{"compound": "Cd2PbGeP4", "space_group": "I-4, #82", "method": "MS-PBEl", "hole effective mass (harmonic mean over directions) [mₑ]": 0.093, "enthalpy of mixing ΔH_mix from the I-42d end members CdGeP2 and CdPbP2 [meV/atom]": 6.479}
{"compound": "BaGa2Te4", "space_group": "Cccm, #66", "method": "PBEsol", "hole effective mass (harmonic mean over directions) [mₑ]": 0.278, "modulus of rigidity (Hill average) [GPa]": 13.77, "modulus of elasticity (Hill average) [GPa]": 34.61, "highest phonon frequency at q = 0 for the cell used in the calculation [1/cm]": 235.5, "Poisson's ratio νH in the Hill approximation": 0.257, "longitudinal sound speed in the polycrystalline material [km/s]": 2.767}
{"compound": "Au3Al3Se5S", "space_group": "Cm, #8", "method": "r²SCAN", "remark": "doubtful", "hole effective mass (harmonic mean over directions) [mₑ]": 0.534}
{"compound": "KScSeTe", "space_group": "R3m, #160", "method": "r²SCAN", "hole effective mass (harmonic mean over directions) [mₑ]": 0.358}
{"compound": "CoPSe", "space_group": "Pca2_1, #29", "method": "PBEsol", "remark": "doubtful", "hole effective mass (harmonic mean over directions) [mₑ]": 0.455}
{"compound": "Cs2SrSn2S4", "space_group": "C2/m, #12", "method": "PBEsol", "hole effective mass (harmonic mean over directions) [mₑ]": 0.580}
{"compound": "AgZnGaTe3", "space_group": "P1, #1", "method": "r²SCAN", "remark": "doubtful", "hole effective mass (harmonic mean over directions) [mₑ]": 0.186}
{"compound": "TiMnPtAl", "space_group": "F-43m, #216", "method": "PBEsol", "remark": "doubtful: the gap is so narrow that the bands may be inverted", "hole effective mass (harmonic mean over directions) [mₑ]": 0.292}